{"compound": "Pt5W", "space_group": "Cmmm", "method": "DFT (r2SCAN)", "electronic density of states near the Fermi level (within about 0.2 eV) [states/eV per atom]": 0.853}
{"compound": "Ga2AgSc8", "space_group": "C2/m", "system": "(110) slab, film thickness 4.4 Å", "method": "DFT (LDA)", "electronic density of states near the Fermi level (within about 0.2 eV) [states/eV per atom]": 1.573}
{"compound": "ordered Ba0.5Sr0.5CuSi", "system": "thin (11-20)-oriented layer, about 8 Å thick, with lanthanum in place of the outermost barium", "method": "DFT-PBEsol", "electronic density of states near the Fermi level (within about 0.2 eV) [states/eV per atom]": 0.778}
{"compound": "Sn4NiIr", "space_group": "P4/mmm", "system": "(101) slab, film thickness 10.9 Å", "method": "r2SCAN+rVV10", "electronic density of states near the Fermi level (within about 0.2 eV) [states/eV per atom]": 0.283}